Computed values

A platinum-for-copper substitution in CuAl₂ (I4/mmm) (1 in 9) was studied in PBE+D3(BJ), where its electronic DOS in a window of about ±0.4 eV centered on the Fermi energy equals 0.345 states/eV per atom.